Simulation summary

| crystal | symmetry | case | method | remark | result |
|---|---|---|---|---|---|
| uncovered GaN(10-10) | - | band of the torsion of CH3 bonded to N (mixed with the skeletal bend at Ga bonded to four N; motion of the slab's own bonds; one mode per cell) at the reacting site after the step SiMe3(NMe2) → SiMe3* + NMe2*, 1.0 nm² supercell | PBEsol | the product may have lower forms; less sure, as it couples to atoms that were held | harmonic wavenumber 289 1/cm |
| a-Ga-Zn-O (cation ratio Ga:Zn = 1:5) | - | O atom (of those within 4 Å) whose 1s level changes most at an O vacancy (charge +2) | r2SCAN with half a core hole | such values missed their lab check; a learned potential made the glass; some sites include a lasting rearrangement of the glass | E_centroid (O K-edge XAS, 528–548 eV, 1 eV broadening, calibrated to expt. ZnO peak, avg. of the 5 sites bonded to 1 Ga + 2 Zn) 538.89 eV; E_centroid (O K-edge XAS, 528–548 eV, 1 eV broadening, calibrated to expt. ZnO peak, avg. of the 12 sites bonded to 1 Ga + 3 Zn) 538.89 eV; spectral center of mass of the oxygen K-edge XAS within 528–548 eV, after 1 eV broadening and alignment to the measured ZnO peak, mean over the 3 oxygen sites 3-fold coordinated by zinc 538.90 eV; spectral center of mass of the oxygen K-edge XAS within 528–548 eV, after 1 eV broadening and alignment to the measured ZnO peak, mean over the 7 oxygen sites 4-fold coordinated by zinc 538.87 eV; O K-edge XANES onset energy shift with respect to the same atom in the defect-free host, 29-site average -0.25 eV; lowest value over 29 sites of the oxygen K-edge X-ray absorption onset shift, referenced to the same atom without the defect -1.02 eV |
| clean Pt(111) surface | - | C atom (in C2H6In; bonded to 3 H and In; one of 2 alike) of the adsorbed product of the step InMe3 → InMe2* + Me*, surface coverage 0.94 nm⁻² | PBEsol ΔSCF on r2SCAN+rVV10 geometries | its lab check passed, but had no case like this; the program warned about the relaxation's electronic state; the product may have lower forms | C 1s BE (vs. EF, one-point calibration to experiment) 282.59 eV |
| (0001) face of beta-Si3N4 carrying 6.0 NH2 sites and 6.0 NH sites per nm² | - | band of the antisymmetric N-H stretch of weakly hydrogen-bonded NH2 bonded to Si (one mode per cell) at the reacting site before the step N-H* + B2H6 → N-B2H5* + H2, 1.5 nm² supercell | PBEsol | - | average length of the stretching bonds 1.023 Å |
| α-cristobalite SiO2(101) surface with 4.9 single silanol groups/nm² | - | reaction O-AlMe(OiPr)* + H2O → O-AlMe(OH)* + iPrOH (co-reactant's ligand exchange; following O-H* + AlMe2(OiPr) → O-AlMe(OiPr)* + CH4; the grafted Al is bonded to one O and one OH of the surface), 1.63 nm² surface cell | transition-state theory on r2SCAN+rVV10 | this method missed its lab check on barriers; the products lie above the transition state | decadic logarithm of the unimolecular rate constant (s⁻¹) for reaction of the adsorbed complex at 100 °C 9.9; decadic logarithm of the unimolecular rate constant (s⁻¹) for reaction of the adsorbed complex at 200 °C 10.3; decadic logarithm of the unimolecular rate constant (s⁻¹) for reaction of the adsorbed complex at 300 °C 10.5; decadic logarithm of the unimolecular rate constant (s⁻¹) for reaction of the adsorbed complex at 400 °C 10.7 |
| IrO2 | P42/mnm | I trapped at a vacancy of O, I next to 4 Ir and 6 O, including the vacancy's formation, I taken from I2 gas, removed O referred to the pure element | PBEsol on rescaled r2SCAN geometries | not checked against measurements | energy of solution ΔE_sol (ZPE not included) 7.13 eV; ZPE-corrected solution energy (ZPE from r2SCAN) 7.16 eV |
| single Mo adatom at a close-packed step on vicinal V(110) | - | - | PBEsol | the adatom is metastable, as it's lower once it enters or rearranges the surface | relative energy of the lower-edge step site (terrace = 0) -1.095 eV |
| amorphous Ga-Zn oxide (Ga:Zn = 2:1) | - | O atom (bonded to 1 Ga and 2 Zn at 1.79 to 2.00 Å), defect-free, quenched sample 3 | HSE06 on r2SCAN geometries | such values missed their lab check; a learned potential made the glass; the sign means little, as η is near 1 | ¹⁷O quadrupolar coupling constant C_Q -4.68 MHz |
| bare CoO(100) | - | reaction CoCl2* + NH3(g) → CoCl2(NH3)* at a top Co atom (originally bonded to 5 O), 1.42 nm² cell | RPBE//r2SCAN+rVV10 | not checked against measurements | ligand-uptake reaction energy -0.25 eV |
| orthorhombic Si2CN4 | Aea2 | Ti_C | G₀W₀@r2SCAN + r2SCAN relaxation energies | less sure for a partly filled d or f shell; a charge may not be stable; an unsure finite-size correction; the carriers may be the host's own; the host's gap may be too narrow; not converged with the cell's size; not checked against measurements | (-3/-4) transition level above the valence band 6.16 eV |
| gaseous Ru(C6H6)(chd) | - | name: (benzene)(1,3-cyclohexadiene)ruthenium | G0W0@ωB97X-D3(BJ)//ωB97X-D3(BJ) | not checked against measurements | ionisation energy of occupied level 1, counted from the highest, degenerate levels grouped 6.8 eV; ionisation energy of occupied level 2, counted from the highest, degenerate levels grouped 7.1 eV; ionisation energy of occupied level 3, counted from the highest, degenerate levels grouped 7.7 eV; ionisation energy of occupied level 4, counted from the highest, degenerate levels grouped 7.8 eV; ionisation energy of occupied level 5, counted from the highest, degenerate levels grouped 8.3 eV; ionisation energy of occupied level 6, counted from the highest, degenerate levels grouped 10.3 eV |
| clean Rh(111) surface | - | O atom (bonded to C; one of 3 alike) of intact adsorbed Co(CO)3(NO), surface coverage 1.01 nm⁻² | r2SCAN ΔSCF on r2SCAN+rVV10 geometries | its lab check passed, but had no case like this; at best metastable, as a reacted form is lower | O 1s BE (vs. EF, one-point calibration to experiment) 531.28 eV |